Simulation summary

formula	symmetry	functional	remark	ΔHf [eV per atom]	experimental value
Au3Bi2K3	P-6m2, No. 187	PBE+rVV10L	doubtful: it includes the strain energy of another functional's geometry	-0.03	-
AlO6V3	Pm, No. 6	GGA-PBE	doubtful: it includes the strain energy of another functional's geometry	-2.37	-
Co2IrRh	R-3m, No. 166	GGA-PBEsol	-	0.08	-
rhenium ditelluride	P-3m1, No. 164	DFT-LDA	doubtful: it includes the strain energy of another functional's geometry	0.38	-
AlBN2	Pmn2_1, No. 31	DFT-LDA	-	-1.42	-
GaIn3Sb4	P-43m, No. 215	GGA-PBEsol	doubtful: it includes the strain energy of another functional's geometry	-0.06	-
ReVS3Se	P3m1	PBE+D3(BJ)	-	-0.67	-
AlN2Sc	R-3m, No. 166	PET-OMAD-S+D3(BJ) (machine-learned potential)	-	-1.80	-
CCrN2W2	Imm2, No. 44	MACE-MPA-0 (machine-learned potential)	not the ground state	-0.12	-
AgCuInRu	Pmmm, No. 47	LAK	doubtful: it includes the strain energy of another functional's geometry	0.23	-
Ru3Cu	P-6m2	GGA-PBEsol	-	0.12	-
Ag2Sn3	P-3m1, No. 164	PET-OMat-S (machine-learned potential)	doubtful: it relaxed to a cell whose proportions differ from the given one's by over 8%	0.06	-
CrNaSe2	R-3m, No. 166	PET-OMat-S (machine-learned potential)	-	-0.81	-
orthorhombic-II zirconium oxide	-	MACE-MPA-0 (machine-learned potential)	-	-3.43	ZrO2 (monoclinic, P21/c): formation enthalpy = -1100.6 kJ/mol (298 K)
Sm2Cr17C3	R-3m	GGA-PBE	-	0.04	-
ferrous selenide	P4/nmm, No. 129	rev-vdW-DF2	doubtful	-0.28	formation enthalpy = -75.3 kJ/mol (298 K)
MoRe	Cmm2, No. 35	PW91	doubtful: it includes the strain energy of another functional's geometry	0.12	-
SnWS2Te2	P3m1	MACE-MPA-0 (machine-learned potential)	doubtful: it includes the strain energy of another functional's geometry	-0.17	-
AlB5Cr2Ta3	P6_3/mmc, No. 194	GGA-PBE	-	-0.25	-
InPd2Sb	Pmma, No. 51	GGA-PBE	-	-0.46	-
HfO2	Pca21	GGA-PBE	-	-3.43	HfO2 (phase not stated): formation enthalpy = -1118 kJ/mol (298 K)
CrFe3	P4/mmm, No. 123	LAK	doubtful: it includes the strain energy of another functional's geometry	0.37	-
C2MoV	P4/mmm, No. 123	PET-MAD-S 1.6 (machine-learned potential)	-	-0.23	-
Pt7Rh	P4/mmm	GGA-PBEsol	-	0.03	-